DFT results

We ran r²SCAN on FeCo3Al2 (P4/mmm) and found that its shear modulus is 124 GPa and its Young's modulus is 306 GPa.
We ran r²SCAN+rVV10 on HgCd4Se4S (Imm2) and found that its shear modulus is 14 GPa and its Young's modulus is 39 GPa.
When ZrNbTe4 (C2/m) is calculated with r²SCAN+rVV10, the shear modulus is 23 GPa and the Young's modulus is 55 GPa.
We ran r²SCAN on YThMn4Ge4 (P4/mmm) and found that its shear modulus is 59 GPa and its Young's modulus is 145 GPa.
When Sc5ZrC4 (C2/m) is calculated with r²SCAN, the shear modulus is 89 GPa and the Young's modulus is 215 GPa.
When Ca16Cr15O42(SO6) (P-1) is calculated with r²SCAN+U, the shear modulus is 100 GPa and the Young's modulus is 254 GPa.
We ran r²SCAN on Mo2AlGe3 (P1) and found that its shear modulus is 130 GPa and its Young's modulus is 313 GPa.
We ran r²SCAN on Ta8Zn (I4/mmm) and found that its shear modulus is 55 GPa and its Young's modulus is 149 GPa.
When Zr3O3N2 (Cmcm) is calculated with r²SCAN+rVV10, the shear modulus is 74 GPa and the Young's modulus is 196 GPa.
We ran r²SCAN+rVV10 on L10 CuAu and found that its shear modulus is 29 GPa and its Young's modulus is 83 GPa. In the lab, CuAu (fcc, Fm-3m) shows a Young's modulus of 102.97 GPa (polycrystal).
We ran r²SCAN on ZnInGaO4 (Cmcm) and found that its shear modulus is 61 GPa and its Young's modulus is 164 GPa.
When L12 FePd3 (Pm-3m) is calculated with r²SCAN, the shear modulus is 72 GPa and the Young's modulus is 192 GPa.